When the transition state of the gas-phase ligand exchange AlH(CH3)2 + Si(CH3)3(N(CH3)2) → Al(N(CH3)2)(CH3)2 + SiH(CH3)3 (singlet path) is calculated with ωB97X-D3(BJ), the modulus of the imaginary frequency ω‡ is 117 cm^-1, the bond length d_Al–Si of the additional bond between the two reacting species is 2.77 Å, the Mayer bond index of the additional Al–Si bond joining the two reactants is 0.19 and the Hirshfeld partial charge summed over the first reactant's atoms is -0.02 e.

We ran PBE0-D3(BJ) on r2SCAN+rVV10 geometries on the reaction Si-O + H2 → Si-H + H-O of one molecule with one Si-O bond in amorphous-phase Hf2Si2O5N2 (at one representative 1.66 Å bond, attacked Si coordinated to 2 O and 2 N, leaving O coordinated to 1 Si and 2 Hf at 92° and 97° to that bond) (remark: a learned potential made the glass; the highest of 2 saddles) and found that its calculated zone-centre energy gap of the cell at the reaction's saddle point is 4.88 eV.